DFT results

[GGA-PBE] titanium niobium tantalum carbide (Ti₂NbTa₂C₅) in #8, neutral niobium on the titanium site (NbTi) (site 1 of 2), 30-atom cell: avg. 1NN radial relaxation around the defect (+ outward, − inward) = 0.024 Å, largest displacement of a host atom = 0.030 Å
[GGA-PBE] ordered Hf₀.₅Zr₀.₅O₂ in #7, neutral vacant zirconium site (VZr), 24-atom cell: avg. 1NN radial relaxation around the defect (+ outward, − inward) = 0.236 Å, largest displacement of a host atom = 0.834 Å
[GGA-PBE] ordered Hf₀.₇₅Ti₀.₂₅C in #65, neutral hafnium on the titanium site (HfTi), 32-atom cell: avg. 1NN radial relaxation around the defect (+ outward, − inward) = 0.039 Å, largest displacement of a host atom = 0.043 Å
[GGA-PBEsol] ordered Ge₀.₁₂₅Si₀.₈₇₅ in #12, neutral vacant silicon site (VSi) (site 1 of 7), 32-atom cell (remark: doubtful: the cell, or its vacuum, may be too small for this result): avg. 1NN radial relaxation around the defect (+ outward, − inward) = 0.176 Å, largest displacement of a host atom = 0.819 Å
[GGA-PBE] beta-Y2Si2O7 in C2/m, neutral O vacancy (site 2 of 3), 33-atom cell: avg. 1NN radial relaxation around the defect (+ outward, − inward) = -0.297 Å, largest displacement of a host atom = 0.298 Å
[GGA-PBE] corundum-type gallia, neutral vacant oxygen site (VO), 40-atom cell: avg. 1NN radial relaxation around the defect (+ outward, − inward) = -0.083 Å, largest displacement of a host atom = 0.298 Å
[GGA-PBEsol] hexagonal lanthanum oxysulphide, neutral vacant lanthanum site (VLa), 30-atom cell: avg. 1NN radial relaxation around the defect (+ outward, − inward) = 0.352 Å, largest displacement of a host atom = 0.374 Å
[r2SCAN meta-GGA] Sn₃Ge₅Si₄ in #156, neutral vacant tin site (VSn) (next to 3 Ge and 1 Si), 36-atom cell: avg. 1NN radial relaxation around the defect (+ outward, − inward) = -0.736 Å, largest displacement of a host atom = 2.582 Å
[DFT-LDA] SrMg4Ti in P-6m2, neutral Mg-on-Ti antisite, 36-atom cell: avg. 1NN radial relaxation around the defect (+ outward, − inward) = 0.230 Å, largest displacement of a host atom = 0.230 Å
[GGA-PBE] tantalum titanium nitride (TaTi₃N₄) in #164, neutral tantalum on the titanium site (TaTi) (site 2 of 2), 32-atom cell: avg. 1NN radial relaxation around the defect (+ outward, − inward) = 0.024 Å, largest displacement of a host atom = 0.050 Å
[GGA-PBEsol] cubic Sn₂K₂O₃, neutral vacant potassium site (VK), 28-atom cell: avg. 1NN radial relaxation around the defect (+ outward, − inward) = 0.150 Å, largest displacement of a host atom = 0.207 Å
[GGA-PBE] ScGa3Al2N6 in Cm, neutral Ga vacancy (site 3 of 3), 36-atom cell: avg. 1NN radial relaxation around the defect (+ outward, − inward) = 0.233 Å, largest displacement of a host atom = 0.246 Å
[GGA-PBEsol] Ti4Nb3Al9 in P4/mmm, neutral Al vacancy (next to 8 Al and 4 Ti), 32-atom cell: avg. 1NN radial relaxation around the defect (+ outward, − inward) = -0.004 Å, largest displacement of a host atom = 0.060 Å
[GGA-PBEsol] ordered Sn₀.₂₅Si₀.₇₅ in #115, neutral tin on the silicon site (SnSi) (next to 4 Si), 32-atom cell: avg. 1NN radial relaxation around the defect (+ outward, − inward) = 0.184 Å, largest displacement of a host atom = 0.184 Å
[GGA-PBEsol] GaAl7 in Cmmm, neutral Ga-on-Al antisite (next to 12 Al), 32-atom cell: avg. 1NN radial relaxation around the defect (+ outward, − inward) = 0.012 Å, largest displacement of a host atom = 0.015 Å
[DFT-LDA] magnesium bismuth titanium oxide (MgBi₂TiO₆) in #146, neutral vacant bismuth site (VBi) (site 2 of 2), 30-atom cell: avg. 1NN radial relaxation around the defect (+ outward, − inward) = 0.213 Å, largest displacement of a host atom = 0.459 Å